Simulation summary

| crystal | theory | remark | 0 K thermochemical limit for the reaction [eV] |
|---|---|---|---|
| gas-phase dissociative electron attachment e⁻ + Ta(CH2Ph)Cl4 → Ta(CH2Ph)Cl3 + Cl⁻ | B2GP-PLYP-D3(BJ)//ωB97X-D3(BJ) | not checked against measurements | 0.39 |